## BaY2PdO5 (space group No. 127)
r²SCAN results
B/G: 2.11
speed of sound (longitudinal): 5.98 km s⁻¹
transverse sound velocity: 3.22 km s⁻¹
Debye-averaged speed of sound: 3.60 km s⁻¹
Θ_D: 446 K
amorphous limit of the lattice thermal conductivity: 1.2 W/m·K

## CaScAgAu (space group No. 216)
r²SCAN results
400–700 nm absorption cross section per volume of a sphere in water in the small-particle limit: 38 μm²/μm³
700–1350 nm absorption cross section per volume of a sphere in water in the small-particle limit: 8.0 μm²/μm³

## Ba2LaPaS6 (space group P21/c)
r2SCAN+rVV10 results
average volume per atom: 29.0 Å³ per atom

## Os2B3 (space group No. 194)
r²SCAN results
400–700 nm absorption cross section per volume of a sphere in water in the small-particle limit: 9.1 μm²/μm³
700–1350 nm absorption cross section per volume of a sphere in water in the small-particle limit: 8.7 μm²/μm³

## Zr3Pt12Ga (space group No. 123)
r²SCAN results
computed bandgap energy: 0.00 eV

## YMo2Fe2 (space group I4/mmm)
r²SCAN results
4d-projected local density of states at the Fermi level per eV per yttrium atom: 0.52
4d-projected local density of states at the Fermi level per eV per molybdenum atom: 0.76
3d-projected local density of states at the Fermi level per eV per iron atom: 0.60

## CaV2(P2O7)2 (space group No. 2)
r2SCAN+U results
computed E_g^dir: 1.48 eV

## Ca2IrPdSn4 (space group Amm2)
r²SCAN results
Ir 5d electron count per atom (filled states): 8.3
occupied Ir 5d band centre relative to E_F: -2.66 eV
Pd 4d electron count per atom (filled states): 9.4
occupied Pd 4d band centre relative to E_F: -3.67 eV
Sn 5s electron count per atom (filled states): 1.5
occupied Sn 5s band centre relative to E_F: -7.65 eV

## LiBa3SbO6 (space group No. 167)
r²SCAN results
hole effective mass in the ab plane: 4.5 m0
hole effective mass along c: 1.7 m0

## Zr4CoP (space group No. 124)
r²SCAN results
magnetic moment at the Zr site: 0.04 μ_B
magnetic moment at the Co site: -0.28 μ_B

## Ba2LaInSe5 (space group No. 36)
r2SCAN+rVV10 results
electric field gradient V_zz at La: -2.93 ×10²¹ V/m²
EFG asymmetry (La): 0.38
modulus of the lanthanum nuclear quadrupole coupling e²Qq/h: 14.6 MHz
frequency of the uppermost La NQR line: 3.08 MHz
electric field gradient V_zz at In: 9.15 ×10²¹ V/m²
EFG asymmetry (In): 0.90

## ordered La2AsTe0.5Se0.5 (space group No. 10)
r2SCAN+rVV10 results
450 nm reflectance: 27 %
550 nm reflectance: 27 %
633 nm reflectance: 19 %
650 nm reflectance: 18 %

## Ca2Pd6Ge (space group No. 164)
r²SCAN results
average QTAIM atomic volume of Ca: 12.8 Å3
average QTAIM atomic volume of Pd: 20.2 Å3
average QTAIM atomic volume of Ge: 14.3 Å3

## CsMnSbS3 (space group Cmcm)
r2SCAN+rVV10 results
distance to the convex hull: 65 meV per atom
energy of cohesion: 3.61 eV atom⁻¹
mass density: 4.11 g/cc
formation enthalpy with spin-orbit coupling: -0.897 eV atom⁻¹

## MgCr2Ge4O12 (space group No. 5)
r2SCAN+U results
average QTAIM atomic volume of Mg: 5.1 Å3
average QTAIM atomic volume of Cr: 7.9 Å3
average QTAIM atomic volume of Ge: 7.6 Å3
average QTAIM atomic volume of O: 14.4 Å3

## Ca2Sn (space group No. 194)
r²SCAN results
interband absorption edge: 0.58 eV
solar absorptance α_s (opaque): 52 %
luminous transmittance of a 10 nm thick film: 16 %
width of the hyperbolic frequency range: 0.00 eV
mean imaginary part of the interband dielectric function from 800 to 2500 nm: 4.6